Relaxed structures from a DFT study of interstitial O near the interface of orthorhombic Hf0.5Zr0.5O2(100) on amorphous SiO2

They can include metastable forms and reference structures, such as a clean host or a free molecule. Learned potentials proposed many of the starting structures, and made any amorphous part.

A periodic cell (Hf25O175Si37Zr25, charge +2), relaxed in r2SCAN:
262
Lattice="11.3069 0 0 0.0483 11.343 0 0 0 25.8547" pbc="T T T"
O 6.626 1.083 0.138
O 2.894 6.064 0.133
O 11.257 10.182 0.079
O 4.931 7.677 0.225
O 0.199 6.536 0.313
O 7.254 8.819 0.283
O 2.48 10.966 0.341
O 9.19 1.768 0.372
O 4.829 4.158 0.394
Zr 2.364 1.817 0.948
Zr 9.072 4.01 1.078
Hf 3.579 9.335 1.079
Hf 5.842 2.792 1.337
Hf 1.414 5.103 1.274
Zr 4.668 5.883 1.293
Zr 0.046 8.53 1.251
Zr 6.817 10.723 1.256
Hf 10.443 0.527 1.425
Hf 8.226 7.377 1.425
O 10.979 3.875 1.644
O 4.199 1.602 1.773
O 6.642 6.138 1.755
O 8.772 10.687 1.766
O 1.904 8.384 1.863
O 0.895 1.064 2.447
O 7.631 3.315 2.435
O 5.341 10.059 2.407
O 2.005 3.367 2.466
O 9.922 7.878 2.545
O 3.08 5.548 2.559
O 8.862 5.596 2.618
O 6.449 1.027 2.73
O 4.188 7.865 2.667
O 11.035 10.177 2.684
O 9.774 1.702 3.031
O 5.246 4.092 2.972
O 0.708 6.201 2.963
O 7.506 8.558 2.983
O 3.004 10.687 2.986
Zr 4.585 0.497 3.63
Zr 0.224 2.829 3.615
Zr 7.048 5.115 3.684
Zr 2.465 7.373 3.709
Zr 9.258 9.666 3.744
Hf 7.924 1.801 4.031
Hf 3.44 4.06 4.046
Hf 5.665 8.588 3.986
Hf 1.253 10.884 3.994
Hf 10.282 6.298 4.05
O 3.508 1.997 4.45
O 5.812 6.524 4.44
O 10.334 4.231 4.47
O 1.257 8.808 4.486
O 8.091 11.092 4.496
O 0.495 1.296 5.01
O 7.283 3.551 5.048
O 5.06 10.338 5.033
O 2.781 5.806 5.087
O 9.573 8.077 5.06
O 1.673 3.556 5.224
O 8.478 5.813 5.237
O 6.189 1.289 5.33
O 3.945 8.085 5.262
O 10.722 10.381 5.264
O 9.167 2.006 5.724
O 4.685 4.243 5.707
O 0.206 6.525 5.703
O 6.972 8.809 5.661
O 2.484 11.094 5.685
Zr 2.301 1.811 6.31
Zr 9.096 4.068 6.331
Zr 4.576 6.345 6.32
Zr 0.07 8.635 6.306
Zr 6.849 10.889 6.314
Hf 10.354 0.632 6.634
Hf 8.119 7.422 6.623
Hf 3.647 9.695 6.639
Hf 5.849 2.869 6.688
Hf 1.359 5.131 6.673
O 10.947 3.977 7.145
O 6.432 6.222 7.093
O 1.928 8.563 7.114
O 4.134 1.73 7.18
O 8.681 10.827 7.157
O 0.826 1.125 7.594
O 9.897 7.949 7.643
O 7.622 3.429 7.717
O 3.141 5.661 7.683
O 5.407 10.235 7.67
O 11.03 10.222 7.834
O 1.988 3.396 7.938
O 8.774 5.688 7.854
O 4.278 7.983 7.857
O 6.525 1.161 7.982
O 0.75 6.263 8.337
O 7.508 8.56 8.315
O 9.758 1.761 8.402
O 5.23 3.951 8.417
O 3.057 10.819 8.367
Zr 6.939 5.219 8.944
Zr 2.506 7.438 8.903
Zr 9.208 9.742 8.915
Zr 4.751 0.645 8.998
Zr 0.174 2.892 8.976
Hf 10.211 6.423 9.202
Hf 1.215 10.831 9.168
Hf 5.698 8.708 9.313
Hf 7.932 1.929 9.379
Hf 3.419 4.036 9.381
O 1.199 8.772 9.64
O 5.692 6.612 9.674
O 10.298 4.36 9.814
O 3.519 1.972 9.989
O 8.271 11.281 9.954
O 0.615 1.223 10.119
O 9.604 8.162 10.236
O 2.723 5.831 10.262
O 5.139 10.466 10.276
O 7.296 3.708 10.42
O 8.408 5.986 10.414
O 10.708 10.391 10.375
O 3.89 8.209 10.533
O 6.182 1.459 10.645
O 1.6 3.553 10.635
O 7.031 8.963 10.927
O 11.309 6.555 11.023
O 9.168 2.213 11.144
O 4.659 4.305 11.056
O 2.248 10.845 11.125
Zr 2.175 1.558 11.544
Zr 9.034 4.294 11.522
Zr 4.446 6.415 11.469
Zr 0.141 8.678 11.469
Hf 10.017 0.426 11.694
Zr 6.74 10.966 11.714
Hf 1.232 5.283 11.881
Hf 8.242 7.576 11.855
Hf 5.897 3.056 12.152
O 6.38 6.412 12.156
O 1.845 8.23 12.279
Hf 3.36 9.525 12.338
O 10.868 4.009 12.512
O 0.277 1.499 12.63
O 8.475 11.124 12.593
O 3.01 5.824 12.858
O 9.893 8.208 12.892
O 3.482 0.99 12.97
O 8.775 5.832 13.009
O 10.991 10.345 12.958
O 5.178 10.398 13.118
O 6.09 1.28 13.166
O 7.448 3.837 13.242
O 4.61 7.782 13.182
O 1.891 3.297 13.282
Si 0.276 2.895 13.43
O 7.286 8.332 13.522
O 4.525 3.436 13.593
Si 6.103 7.279 13.576
Si 4.797 0.512 13.816
O 0.796 5.875 13.791
Si 10.339 9.301 14.038
Si 7.806 5.184 14.17
O 2.692 9.882 14.177
Si 3.155 3.523 14.412
Si 2.273 6.143 14.353
O 6.481 6.062 14.619
O 0.308 8.724 14.827
O 11.003 2.715 14.871
O 9.201 9.631 15.133
O 2.881 4.901 15.201
O 2.542 7.467 15.211
Si 1.872 8.949 15.201
O 4.744 0.671 15.436
O 2.845 2.35 15.483
O 8.681 5.001 15.506
O 0.342 0.31 15.95
Si 11.042 1.783 16.195
Si 4.078 1.833 16.393
O 9.504 7.38 16.451
O 9.493 1.591 16.605
O 5.037 3.151 16.551
Si 9.208 8.972 16.634
Si 9.398 5.795 16.741
O 1.783 9.585 16.706
O 10.797 5.04 17.055
Si 0.538 10.53 17.138
O 0.539 2.651 17.295
O 7.476 3.081 17.352
O 7.787 9.179 17.431
O 10.448 9.713 17.394
Si 6.012 3.587 17.77
O 3.636 1.406 17.898
Si 8.69 2.181 17.873
Si 11.082 3.826 18.107
O 8.616 5.591 18.124
O 6.067 5.167 18.153
O 0.79 0.054 18.478
O 8.086 0.942 18.701
O 9.737 3.112 18.706
Si 7.091 8.942 18.904
Si 7.308 5.826 19.004
O 5.52 2.764 19.073
O 5.485 9.141 19.201
O 0.684 4.344 19.314
O 7.277 7.398 19.295
Si 4.205 1.871 19.363
O 1.266 6.947 19.63
O 7.849 9.947 19.924
Si 8.463 0.071 20
O 0.559 9.413 20.007
Si 0.325 10.994 19.955
O 4.643 0.561 20.179
O 10.09 11.308 20.153
Si 1.192 5.479 20.304
O 3.24 2.696 20.398
O 7.437 5.072 20.425
O 3.097 8.763 20.382
Si 1.558 8.283 20.503
Si 4.699 8.85 20.607
O 2.68 5.186 20.836
O 1.059 0.435 21.118
O 7.956 0.879 21.281
O 5.071 4.327 21.287
O 5.213 7.49 21.34
Si 3.53 3.955 21.407
O 0.236 5.552 21.628
Si 6.585 4.619 21.712
O 5.034 9.972 21.739
Si 4.666 0.204 21.759
O 1.077 8.003 22.041
O 7.257 3.279 22.297
Si 7.234 1.678 22.438
O 3.268 0.486 22.476
Si 1.681 0.657 22.569
O 5.732 1.105 22.575
O 6.509 5.793 22.84
Si 0.502 6.673 22.758
Si 5.49 7.054 22.87
O 3.205 3.779 22.999
O 1.312 2.115 23.185
O 4.106 6.741 23.643
O 10.423 6.788 23.627
O 1.209 10.898 23.663
O 8.073 1.385 23.805
O 1.616 6.301 23.845
O 6.211 8.231 23.755
Si 2.377 2.949 24.106
O 11.075 4.282 24.528
Si 2.842 7.009 24.633
O 10.124 3.545 24.787
O 3.255 1.929 25
Si 10.173 6.696 25.205
O 2.634 8.518 25.18
Si 5.89 8.686 25.249
Si 1.143 11.059 25.248
Si 7.865 1.888 25.291
O 1.685 3.694 25.459
O 5.215 10.113 25.635
O 7.412 3.4 25.669
O 0.539 1.176 25.772
O 8.977 5.761 25.817
O 9.665 8.107 25.831

A periodic cell (Hf25O175Si37Zr25), relaxed in r2SCAN:
262
Lattice="11.3069 0 0 0.0483 11.343 0 0 0 25.8547" pbc="T T T"
O 8.765 5.879 0.003
O 2.828 6.028 0.129
O 11.2 10.22 0.057
O 6.691 1.066 0.15
O 4.903 7.647 0.221
O 9.259 1.822 0.34
O 0.151 6.599 0.301
O 7.217 8.816 0.281
O 4.849 4.104 0.403
O 2.434 10.913 0.398
Zr 2.408 1.794 0.963
Zr 9.083 4.106 1.007
Hf 1.138 4.94 1.004
Hf 3.538 9.297 1.086
Zr 11.279 8.52 1.175
Zr 4.612 5.836 1.277
Zr 6.809 10.695 1.269
Hf 10.447 0.554 1.44
Hf 5.884 2.768 1.367
Hf 8.217 7.372 1.399
O 4.238 1.573 1.797
O 6.58 6.15 1.82
O 8.769 10.694 1.753
O 10.892 3.736 1.897
O 1.847 8.384 1.857
O 5.313 10.054 2.415
O 0.911 1.05 2.475
O 7.656 3.291 2.458
O 1.995 3.359 2.47
O 9.897 7.884 2.545
O 3.13 5.536 2.604
O 8.85 5.592 2.626
O 6.467 0.997 2.75
O 4.15 7.873 2.667
O 11.025 10.175 2.682
O 0.683 6.133 2.941
O 5.256 4.019 3.008
O 7.478 8.61 2.994
O 2.998 10.68 3.026
O 9.773 1.588 3.116
Zr 4.585 0.483 3.635
Zr 0.235 2.817 3.642
Zr 2.406 7.304 3.63
Zr 7.032 5.095 3.667
Zr 9.251 9.664 3.722
Hf 7.934 1.788 4.033
Hf 3.408 4.053 4.016
Hf 10.287 6.276 4.027
Hf 5.639 8.567 3.972
Hf 1.236 10.855 3.987
O 3.483 1.966 4.463
O 10.322 4.222 4.54
O 5.798 6.508 4.465
O 1.236 8.77 4.495
O 8.076 11.071 4.527
O 5.055 10.316 5.043
O 0.495 1.253 5.055
O 7.28 3.537 5.076
O 2.75 5.786 5.108
O 9.564 8.064 5.057
O 1.664 3.531 5.248
O 8.453 5.808 5.242
O 6.17 1.275 5.344
O 3.931 8.062 5.273
O 10.703 10.36 5.275
O 4.669 4.229 5.72
O 0.183 6.504 5.723
O 6.948 8.788 5.685
O 2.469 11.061 5.716
O 9.157 1.994 5.767
Zr 2.301 1.781 6.303
Zr 9.096 4.066 6.319
Zr 4.566 6.325 6.294
Zr 0.068 8.613 6.282
Zr 6.846 10.87 6.303
Hf 10.361 0.615 6.626
Hf 8.115 7.409 6.603
Hf 3.645 9.663 6.625
Hf 5.849 2.864 6.676
Hf 1.355 5.116 6.668
O 6.422 6.212 7.112
O 1.922 8.54 7.13
O 4.132 1.72 7.195
O 10.943 3.963 7.181
O 8.676 10.816 7.175
O 0.822 1.116 7.625
O 9.886 7.942 7.649
O 7.616 3.42 7.74
O 3.136 5.645 7.699
O 5.399 10.222 7.679
O 11.034 10.206 7.839
O 8.774 5.678 7.86
O 4.275 7.968 7.876
O 6.522 1.149 7.995
O 1.987 3.381 7.956
O 7.508 8.55 8.336
O 9.759 1.743 8.434
O 5.23 3.944 8.433
O 0.748 6.257 8.352
O 3.056 10.806 8.384
Zr 6.938 5.215 8.932
Zr 2.501 7.428 8.893
Zr 9.208 9.736 8.903
Zr 4.742 0.632 8.986
Zr 0.17 2.883 8.975
Hf 10.207 6.423 9.194
Hf 1.211 10.833 9.162
Hf 5.697 8.704 9.306
Hf 7.926 1.926 9.37
Hf 3.417 4.036 9.367
O 5.693 6.607 9.693
O 1.21 8.774 9.654
O 10.303 4.36 9.833
O 3.517 1.966 9.996
O 8.265 11.274 9.967
O 0.609 1.214 10.149
O 9.609 8.158 10.245
O 2.727 5.825 10.273
O 5.144 10.459 10.286
O 7.297 3.708 10.438
O 8.409 5.985 10.418
O 10.706 10.387 10.376
O 1.597 3.55 10.649
O 3.892 8.204 10.554
O 6.182 1.46 10.656
O 7.027 8.957 10.949
O 11.316 6.556 11.028
O 4.657 4.296 11.069
O 2.262 10.849 11.138
O 9.168 2.214 11.158
Zr 2.181 1.564 11.544
Zr 9.044 4.292 11.517
Zr 4.46 6.407 11.468
Zr 0.149 8.677 11.46
Hf 10.028 0.434 11.688
Zr 6.755 10.969 11.705
Hf 1.238 5.282 11.875
Hf 8.251 7.575 11.851
Hf 5.912 3.058 12.143
O 6.394 6.398 12.17
O 1.846 8.241 12.299
Hf 3.377 9.52 12.312
O 10.873 4.012 12.533
O 8.491 11.122 12.597
O 0.278 1.505 12.661
O 3.012 5.83 12.859
O 9.904 8.212 12.898
O 3.495 1.021 12.98
O 8.791 5.834 13.011
O 11.01 10.352 12.953
O 5.18 10.406 13.116
O 6.107 1.284 13.174
O 4.627 7.771 13.194
O 1.909 3.306 13.287
O 7.463 3.834 13.258
Si 0.294 2.906 13.446
O 7.302 8.321 13.538
O 4.55 3.452 13.61
Si 6.118 7.269 13.583
Si 4.807 0.521 13.812
O 0.8 5.882 13.796
Si 10.359 9.312 14.028
Si 7.826 5.184 14.169
O 2.719 9.892 14.17
Si 2.279 6.153 14.348
Si 3.174 3.539 14.411
O 6.501 6.057 14.634
O 0.324 8.749 14.835
O 11.073 2.758 14.915
O 9.227 9.647 15.131
O 2.892 4.915 15.202
O 2.549 7.476 15.211
Si 1.895 8.965 15.19
O 4.76 0.685 15.437
O 2.867 2.374 15.499
O 8.714 5.015 15.504
O 0.402 0.355 15.98
Si 11.103 1.825 16.235
Si 4.107 1.851 16.393
O 9.553 7.393 16.449
O 5.071 3.167 16.55
O 9.549 1.621 16.63
Si 9.258 8.986 16.627
Si 9.433 5.807 16.734
O 1.819 9.602 16.699
O 10.827 5.052 17.066
Si 0.587 10.553 17.147
O 7.509 3.095 17.346
O 0.576 2.688 17.361
O 7.84 9.188 17.429
O 10.491 9.737 17.384
Si 6.048 3.608 17.764
O 3.677 1.428 17.904
Si 8.723 2.204 17.887
O 6.106 5.191 18.138
O 8.647 5.608 18.116
Si 11.1 3.867 18.156
O 0.834 0.062 18.495
O 8.116 0.963 18.708
O 9.749 3.143 18.732
Si 7.149 8.952 18.901
Si 7.344 5.84 19.004
O 5.561 2.79 19.071
O 5.543 9.135 19.166
O 7.337 7.411 19.306
Si 4.254 1.886 19.371
O 0.649 4.42 19.381
O 1.455 6.952 19.655
O 7.885 9.966 19.923
Si 8.493 0.091 20.011
O 0.59 9.393 19.968
Si 0.357 10.979 19.966
O 10.119 11.306 20.141
O 4.719 0.574 20.166
O 3.167 8.896 20.304
O 3.291 2.692 20.415
O 7.458 5.08 20.417
Si 1.162 5.538 20.399
Si 1.664 8.329 20.489
Si 4.758 8.871 20.58
O 1.063 0.416 21.143
O 2.55 5.087 21.063
O 5.051 4.425 21.208
O 7.983 0.902 21.288
O 5.174 7.491 21.332
Si 3.557 3.923 21.476
O 0.111 5.806 21.605
Si 4.723 0.188 21.744
Si 6.565 4.649 21.69
O 5.168 9.977 21.698
O 1.269 8.104 22.041
O 7.204 3.291 22.262
O 3.297 0.377 22.418
Si 7.246 1.699 22.447
Si 1.726 0.635 22.585
O 5.753 1.102 22.583
O 6.494 5.813 22.821
Si 0.474 6.881 22.776
Si 5.448 7.055 22.875
O 3.442 3.645 23.078
O 1.443 2.122 23.168
O 4.077 6.704 23.643
O 10.46 7.335 23.592
O 1.227 10.911 23.686
O 8.101 1.439 23.8
O 1.577 6.341 23.816
O 6.155 8.239 23.752
Si 2.556 2.823 24.162
O 10.514 5.075 24.365
Si 2.806 6.987 24.644
O 3.322 1.674 24.986
Si 10.123 6.608 25.052
O 2.632 8.507 25.173
Si 7.912 1.902 25.308
Si 5.848 8.676 25.26
Si 1.13 11.071 25.274
O 1.956 3.563 25.535
O 10.746 4.271 25.542
O 5.181 10.104 25.645
O 7.424 3.405 25.678
O 0.567 1.195 25.796
O 9.623 8.059 25.831

A periodic cell (Hf25O175Si37Zr25), relaxed in r2SCAN:
262
Lattice="11.3069 0 0 0.0483 11.343 0 0 0 25.8547" pbc="T T T"
O 7.762 5.832 0.126
O 2.959 5.952 0.083
O 0.561 6.847 0.106
O 11.222 10.052 0.071
O 6.734 0.995 0.199
O 5.062 7.617 0.239
O 9.643 7.578 0.151
O 7.363 8.88 0.22
O 9.312 1.891 0.293
O 4.929 4.136 0.398
O 2.472 10.852 0.358
Zr 9.06 4.166 0.817
Zr 2.383 1.781 0.967
Hf 1.199 5.019 1.028
Hf 3.605 9.232 0.97
Hf 5.908 2.756 1.342
Zr 4.642 5.821 1.325
Zr 11.311 8.414 1.29
Zr 6.81 10.642 1.334
Hf 10.441 0.561 1.448
Hf 8.116 7.422 1.5
O 4.217 1.628 1.797
O 8.789 10.752 1.77
O 10.871 3.768 1.862
O 1.9 8.487 1.86
O 6.488 6.348 2.087
O 7.64 3.353 2.415
O 5.22 10.086 2.394
O 0.881 1.091 2.465
O 1.983 3.381 2.458
O 8.864 5.632 2.546
O 3.026 5.575 2.559
O 9.799 7.982 2.621
O 4.15 7.868 2.651
O 11.03 10.218 2.708
O 6.454 1.02 2.765
O 0.584 6.334 2.805
O 7.407 8.825 2.947
O 5.222 4.112 2.982
O 9.75 1.62 3.099
O 2.963 10.812 3.087
Zr 4.554 0.532 3.639
Zr 0.185 2.869 3.595
Zr 2.41 7.376 3.628
Zr 7.033 5.119 3.676
Zr 9.263 9.747 3.748
Hf 7.916 1.831 4.022
Hf 3.381 4.093 4.005
Hf 10.238 6.334 4.023
Hf 5.603 8.598 3.976
Hf 1.218 10.915 4.005
O 3.478 2.031 4.48
O 10.304 4.287 4.524
O 5.793 6.553 4.547
O 1.218 8.816 4.495
O 8.074 11.142 4.554
O 5.04 10.351 5.04
O 0.472 1.305 5.051
O 7.26 3.563 5.076
O 2.735 5.832 5.08
O 9.534 8.113 5.083
O 1.637 3.584 5.231
O 8.43 5.852 5.218
O 3.89 8.111 5.258
O 10.686 10.4 5.296
O 6.147 1.314 5.352
O 4.646 4.266 5.719
O 0.178 6.542 5.683
O 6.937 8.833 5.672
O 9.152 2.046 5.757
O 2.442 11.11 5.751
Zr 2.276 1.835 6.296
Zr 9.083 4.1 6.315
Zr 4.556 6.364 6.29
Zr 0.051 8.646 6.286
Zr 6.828 10.913 6.302
Hf 10.343 0.661 6.628
Hf 8.088 7.453 6.609
Hf 3.625 9.708 6.627
Hf 5.821 2.899 6.676
Hf 1.336 5.153 6.654
O 6.407 6.249 7.132
O 1.906 8.575 7.13
O 4.107 1.755 7.205
O 10.927 3.999 7.172
O 8.657 10.86 7.187
O 0.803 1.153 7.622
O 7.597 3.453 7.734
O 3.109 5.676 7.689
O 9.869 7.974 7.653
O 5.382 10.255 7.677
O 8.761 5.71 7.848
O 11.017 10.239 7.84
O 1.968 3.417 7.949
O 4.26 7.999 7.868
O 6.504 1.181 7.997
O 0.724 6.294 8.335
O 7.49 8.587 8.332
O 9.742 1.78 8.432
O 5.211 3.979 8.434
O 3.045 10.827 8.398
Zr 6.922 5.243 8.93
Zr 2.486 7.452 8.886
Zr 9.197 9.766 8.901
Zr 4.725 0.661 8.985
Zr 0.158 2.909 8.972
Hf 10.189 6.45 9.19
Hf 1.196 10.856 9.157
Hf 5.678 8.731 9.305
Hf 7.909 1.954 9.367
Hf 3.4 4.062 9.365
O 5.675 6.635 9.696
O 1.191 8.794 9.65
O 10.287 4.385 9.828
O 3.505 1.994 10.002
O 8.263 11.304 9.981
O 0.607 1.24 10.133
O 9.591 8.184 10.245
O 2.71 5.85 10.268
O 5.131 10.485 10.283
O 7.282 3.728 10.431
O 8.392 6.008 10.413
O 10.694 10.41 10.374
O 1.582 3.574 10.649
O 3.875 8.229 10.554
O 6.167 1.482 10.653
O 7.011 8.976 10.948
O 11.302 6.577 11.023
O 4.642 4.32 11.067
O 2.238 10.861 11.139
O 9.152 2.235 11.158
Zr 2.165 1.576 11.54
Zr 9.028 4.31 11.51
Zr 4.444 6.429 11.467
Zr 0.135 8.698 11.456
Hf 9.992 0.445 11.684
Zr 6.737 10.988 11.702
Hf 1.22 5.301 11.872
Hf 8.234 7.593 11.85
Hf 5.892 3.071 12.134
O 6.38 6.409 12.169
O 1.83 8.252 12.297
Hf 3.355 9.537 12.312
O 10.858 4.026 12.527
O 0.26 1.512 12.631
O 8.467 11.136 12.61
O 2.997 5.834 12.858
O 9.895 8.217 12.895
O 3.471 1.01 12.982
O 8.776 5.844 13.008
O 10.987 10.364 12.954
O 5.169 10.407 13.108
O 6.081 1.294 13.168
O 7.444 3.842 13.245
O 4.612 7.776 13.198
O 1.887 3.298 13.297
Si 0.27 2.905 13.428
O 7.288 8.329 13.54
O 4.528 3.452 13.602
Si 6.105 7.276 13.584
Si 4.789 0.518 13.806
O 0.787 5.884 13.8
Si 10.351 9.312 14.027
Si 7.811 5.185 14.161
O 2.711 9.891 14.179
Si 2.268 6.148 14.349
Si 3.158 3.531 14.412
O 6.494 6.063 14.635
O 0.319 8.75 14.831
O 11.012 2.709 14.878
O 9.219 9.626 15.137
O 2.876 4.908 15.203
O 2.542 7.469 15.212
Si 1.889 8.958 15.193
O 4.746 0.658 15.433
O 2.872 2.368 15.505
O 8.703 4.982 15.489
O 0.378 0.296 15.952
Si 11.085 1.771 16.191
Si 4.105 1.824 16.396
O 9.565 7.353 16.43
O 9.546 1.573 16.633
O 5.1 3.113 16.562
Si 9.255 8.941 16.62
Si 9.444 5.766 16.712
O 1.81 9.578 16.71
O 10.845 5.015 17.029
Si 0.566 10.519 17.146
O 0.601 2.636 17.279
O 7.537 3.037 17.408
O 7.833 9.117 17.419
O 10.479 9.694 17.394
Si 6.063 3.539 17.791
O 3.663 1.394 17.903
Si 8.771 2.159 17.919
Si 11.161 3.82 18.093
O 8.665 5.558 18.094
O 6.115 5.124 18.154
O 0.793 0.05 18.488
O 9.826 3.107 18.722
O 8.205 0.909 18.754
Si 7.171 8.879 18.901
Si 7.369 5.768 18.997
O 5.561 2.711 19.086
O 5.574 9.093 19.189
O 0.806 4.347 19.26
O 7.351 7.337 19.307
Si 4.242 1.822 19.378
O 1.483 6.912 19.597
O 0.673 9.355 19.94
O 7.945 9.875 19.909
Si 8.544 -0.001 20.04
Si 0.398 10.933 19.976
O 4.668 0.495 20.169
O 10.163 11.211 20.235
Si 1.314 5.455 20.287
O 3.302 2.635 20.439
O 7.51 4.973 20.388
O 3.217 8.8 20.367
Si 1.701 8.26 20.474
Si 4.814 8.82 20.614
O 2.757 5.1 20.897
O 1.136 0.355 21.142
O 7.984 0.77 21.315
O 5.155 4.248 21.316
O 5.283 7.447 21.339
Si 3.614 3.875 21.474
O 0.292 5.584 21.544
Si 6.679 4.55 21.706
O 5.203 9.943 21.724
Si 4.725 0.149 21.758
O 1.233 7.988 22.005
O 7.368 3.211 22.277
O 3.321 0.322 22.485
O 5.751 1.116 22.55
Si 7.283 1.617 22.457
Si 1.742 0.559 22.615
Si 0.618 6.663 22.713
O 6.641 5.757 22.783
Si 5.595 6.989 22.868
O 3.326 3.657 23.058
O 1.411 2.037 23.196
O 4.24 6.595 23.634
O 10.584 6.852 23.587
O 1.768 6.17 23.711
O 6.279 8.193 23.734
O 1.223 10.816 23.691
O 8.102 1.29 23.819
Si 2.494 2.812 24.168
Si 2.942 6.879 24.588
O 3.323 1.719 25.006
O 8.733 5.508 24.952
Si 10.377 6.39 25.128
O 2.821 8.417 25.075
Si 5.975 8.65 25.235
Si 7.924 1.817 25.31
Si 1.124 10.95 25.287
O 1.841 3.536 25.533
O 7.379 3.302 25.619
O 10.797 4.846 25.622
O 5.264 10.062 25.617
O 0.555 1.078 25.787
